First-principles data

r2SCAN+rVV10//rev-vdW-DF2 gives Mo4P3 [Pnma] (remark: not checked against measurements) a harmonic formation enthalpy at 298 K relative to solid Mo and black P of -0.601 eV per atom.
r2SCAN+rVV10//rev-vdW-DF2 gives Ru4Al13 [C2/m] a heat of formation at 298 K from harmonic phonons of -0.553 eV per atom.
rev-vdW-DF2 predicts that MnP-type NiSi [Pnma] has a heat of formation at 298 K from harmonic phonons of -0.490 eV per atom.
rev-vdW-DF2 gives orthorhombic Ni4B3 (remark: not checked against measurements) a heat of formation at 298 K from harmonic phonons of -0.291 eV per atom.
RPBE//rev-vdW-DF2 predicts that alpha-aluminum fluoride [R-3c] (remark: not checked against measurements) has a harmonic formation enthalpy at 298 K relative to solid Al and gaseous F2 at 1 bar of -3.351 eV per atom.
RPBE//rev-vdW-DF2 predicts that TiAl2 [I41/amd] has a heat of formation at 298 K from harmonic phonons of -0.421 eV per atom.
rev-vdW-DF2 gives boron subphosphide [R-3m] (remark: not checked against measurements) an enthalpy of formation at 298 K from α-boron and black phosphorus (harmonic approximation) of -0.293 eV per atom.
RPBE//rev-vdW-DF2 predicts that dicobalt phosphide [Pnma] (remark: not checked against measurements; a lower electronic state may exist) has a harmonic formation enthalpy at 298 K relative to solid Co and black P of -0.470 eV per atom.
rev-vdW-DF2 gives tungsten oxytetrachloride [I4] (remark: not checked against measurements; has imaginary modes) a ΔfH at 298 K (harmonic) from W(s), O2(g) at 1 bar and Cl2(g) at 1 bar of -1.344 eV per atom.
r2SCAN+rVV10//rev-vdW-DF2 predicts that molybdenum dichloride dioxide [Cc] (remark: not checked against measurements; has imaginary modes) has a ΔfH at 298 K (harmonic) from Mo(s), O2(g) at 1 bar and Cl2(g) at 1 bar of -1.642 eV per atom.
RPBE//rev-vdW-DF2 gives trititanium aluminide [P63/mmc] a heat of formation at 298 K from harmonic phonons of -0.274 eV per atom.
r2SCAN+rVV10//rev-vdW-DF2 predicts that Ti7Cl16 [Pnnm] (remark: not checked against measurements; open d shells are described poorly without a U; a lower electronic state may exist) has a harmonic formation enthalpy at 298 K relative to solid Ti and gaseous Cl2 at 1 bar of -1.920 eV per atom.
optB88-vdW//rev-vdW-DF2 predicts that D022 VAl3 [I4/mmm] has a heat of formation at 298 K from harmonic phonons of -0.281 eV per atom.
r2SCAN+rVV10//rev-vdW-DF2 predicts that skutterudite-type nickel triphosphide (remark: not checked against measurements) has a harmonic formation enthalpy at 298 K relative to solid Ni and black P of -0.345 eV per atom.
r2SCAN+rVV10//rev-vdW-DF2 gives 3R-zirconium dichloride [R3m] (remark: not checked against measurements) a harmonic formation enthalpy at 298 K relative to solid Zr and gaseous Cl2 at 1 bar of -2.030 eV per atom.
optB88-vdW//rev-vdW-DF2 predicts that C40 vanadium disilicide has a heat of formation at 298 K from harmonic phonons of -0.323 eV per atom.